Formula; Space group; System; Method; Remark; Lowest optical phonon at the zone centre (negative if imaginary) [cm⁻¹]
wurtzite GaN; P63mc; +1.2% uniaxial strain along [1-100]; GGA-PBEsol; -; 137.6
InScY₂N₄; #10; -; r²SCAN; -; 106.7
TaWGe2; R-3m; -; PET-OMAD-S (machine-learned potential); -; -58.38
silicon disulfide; #122; same cell size and shape as GeS₂; PET-OMat-S+D3(BJ) (machine-learned potential); doubtful: it relaxed to a cell whose proportions differ from the given one's by over 8%; 114.7
GeSi₃O₈; #65; (010)-plane biaxial strain: -1.5%; PET-MAD-S 1.6 (machine-learned potential); -; 203.7
Fe₂RuBiO₆; #146; -; CHGNet 0.3.0 (machine-learned potential); -; 69.87
ZrHfN₂; #129; -; MACE-MPA-0 (machine-learned potential); -; 88.51
Al₅Ag₃; #38; -; PET-OMat-S (machine-learned potential); -; 64.78
MoSnLi₂O₆; #146; -; CHGNet 0.3.0 (machine-learned potential); -; 83.21
BaSiN₂; #160; -; PBE+D3(BJ); -; 119.2
wurtzite cadmium telluride; #186; -; GGA-PBE; -; 23.77
ZnK₄P₂; #166; -; GGA-PBE; -; 52.36
CrSe2; P63/mmc; +2% biaxial strain in the (0001) plane; rev-vdW-DF2; -; 21.53
CuAl; #187; -; PBEsol+D3(BJ)-ATM; -; 186.4
Ni3In3Sb2; Pmm2; -; MACE-MPA-0 (machine-learned potential); -; 29.94
Hg₃S₂Te; #156; -; SevenNet-0 (machine-learned potential); -; 17.83